HSE06 ΔSCF predicts that a Si atom (bonded to 2 O at 1.65 to 1.69 Å, 1 N at 1.76 Å and 1 C at 1.90 Å; 1.9 Å from the defect's centre; 2.1 Å into the amorphous SiO2 from the interface at the Si face (0001) of 4H-SiC) at an O vacancy (charge +1; spin moment 1 μB; 2.0 Å into the amorphous SiO2 from the interface at the Si face (0001) of 4H-SiC) in a stack of nitrided SiO₂ film on the polar 4H-SiC surfaces (remark: atoms' shifts narrowly missed their lab check; one small model of the interface; the mean of any spin-split line; atoms move off their sites; the carrier is trapped on other atoms nearby; the frozen core made Si's shifts 12% too large in test molecules; includes this model's interface dipole) has a core-level Si 2p binding-energy shift (relative to the mean line inside the 4H-SiC without the defect) of 1.78 eV.